DFT results

Formula & Space group & Method & Calculated DD-RSH-CAM minimum direct gap minus fundamental gap [eV] \\
\hline
In2O5P & C2/m & DD-RSH-CAM with spin-orbit coupling & 0.68 \\
alpha-Zn2V2O7 & C2/c & DD-RSH-CAM with spin-orbit coupling & 0.11 \\
OsNa2O4 & P-62m & DD-RSH-CAM with spin-orbit coupling & 0.07 \\
wurtzite BP & - & DD-RSH-CAM & 1.93 \\